DFT results

ThNBr in P4/nmm (-0.5% biaxial strain in the (001) plane) was studied in r2SCAN meta-GGA (remark: without LO-TO splitting), where its top optical phonon equals 588 cm-1. Ca3SiO5 in P-43m was studied in GGA-PBEsol (remark: doubtful), where its hole mass (harmonic mean over directions) equals 2.277 m_e. Se4 Sn1 Zn2 in No. 82 was studied in HSE06 hybrid DFT, where its lowest optical phonon at the zone centre (negative if imaginary) equals 71.98 cm⁻¹. MgCN2 in C2/m was studied in r2SCAN meta-GGA, where its theoretical band gap equals 4.2 eV. Ti2WAl5 in Pmm2 was studied in GGA-PBEsol, where its density of states within about 0.2 eV of the Fermi level equals 0.572 states/eV per atom, its shear modulus (Hill average) equals 74.77 GPa, its Young's modulus (Hill average) equals 188.6 GPa, its Poisson's ratio (Hill average) equals 0.261, its longitudinal speed of sound in a polycrystal equals 6.432 km/s and its transverse speed of sound in a polycrystal equals 3.656 km/s. Ag1 K1 O4 Zn3 in No. 8 (+1.6% biaxial strain in the (010) plane) was studied in GGA-PBEsol (remark: without LO-TO splitting), where its top optical phonon equals 563 cm-1. C3 Mo1 W2 in No. 8 was studied in HSE06 hybrid DFT, where its energy of formation equals -0.2 eV/atom. Ti3AlC2 in P63/mmc was studied in r2SCAN meta-GGA, where its phonon-limited resistivity at 300 K equals 17 μΩ cm. Measurements on it find a resistivity of 34.5 μΩ cm (ceramic).